{"formula": "a-Al2O3 with OH (reconstructed), OH → F at 5.4 nm⁻²", "case": "recoil ejection of AlF from the surface, kick along the outward normal to the group AlF as a whole, which has 2 Al-O and 2 Al-F bonds to the surface and whose Al lies 1.39 Å below the highest atom, 1.11 nm² cell at 0 K, one trajectory after a recoil of 12.31 eV, the departing fragment being the kicked atoms with any ligands that hung on them, less any that have broken away", "xc": "r²SCAN molecular dynamics", "remark": "a learned potential made the glass", "largest surface-ward force on the departing fragment [eV/Å]": 5.72, "rise of the departing fragment at the peak restoring force [Å]": 1.76}
{"formula": "reactant complex of the gas-phase ligand exchange Ti(N(CH3)2)2Cl2 + Al(CH3)3 → Ti(N(CH3)2)(CH3)Cl2 + Al(N(CH3)2)(CH3)2", "case": "singlet", "xc": "ωB97X-D3(BJ)", "Ti–N separation for the bond that undergoes scission in the reaction [Å]": 2.04, "Mayer bond order of the Ti–N bond broken in the reaction": 0.69, "Al–C separation for the bond that undergoes scission in the reaction [Å]": 2.06, "Mayer bond order of the Al–C bond broken in the reaction": 0.70, "Ti–C distance (bond formed in the reaction) [Å]": 2.46, "Ti–C Mayer BO (bond made in the reaction)": 0.52}